bare Al(111), ordered monolayer of the alkyne C8H6 (R-C≡CH → RCC* + ½ H2, R = phenyl), 3.63 molecules per nm², 1 per cell / BEEF-vdW on rev-vdW-DF2 geometries (remark: not checked against measurements) / WF of the uncoated surface: 4.29 eV
bare Ta(110), ordered monolayer of the alcohol C10H5F17O (R-OH → RO* + ½ H2, R = 1H,1H,2H,2H-perfluorodecyl), 2.61 molecules per nm², 1 per cell / optB88-vdW on rev-vdW-DF2 geometries (remark: not checked against measurements; noisy by about 0.05 eV) / WF of the uncoated surface: 4.99 eV